Q: What does r2SCAN meta-GGA give for trigonal Al2Si2U (P-3m1)?
A: The E_compound − E_competing phases is 36 meV atom⁻¹ and the Fermi-level density of states is 0.52 per eV per atom.

Q: What does r2SCAN meta-GGA give for monoclinic Li2O4Te (C2/c)?
A: The E_compound − E_competing phases is 8 meV atom⁻¹.